DFT results

Ba$_5$Pt$_2$O$_9$ (P321) / r2SCAN / average second-order on-site IFC of Ba atoms: 102 N/m / average second-order on-site IFC of Pt atoms: 617 N/m / average second-order on-site IFC of O atoms: 151 N/m
ZnInRhO$_4$ (Imma) / r2SCAN / average second-order on-site IFC of Zn atoms: 138 N/m / average second-order on-site IFC of In atoms: 305 N/m / average second-order on-site IFC of Rh atoms: 487 N/m / average second-order on-site IFC of O atoms: 214 N/m
MgHg$_2$S$_3$ (Imm2) / r2SCAN+rVV10 / average second-order on-site IFC of Mg atoms: 111 N/m / average second-order on-site IFC of Hg atoms: 70 N/m / average second-order on-site IFC of S atoms: 121 N/m
AuV$_2$O$_6$ (P$\bar{1}$) / r2SCAN+U / average second-order on-site IFC of Au atoms: 259 N/m / average second-order on-site IFC of V atoms: 609 N/m / average second-order on-site IFC of O atoms: 233 N/m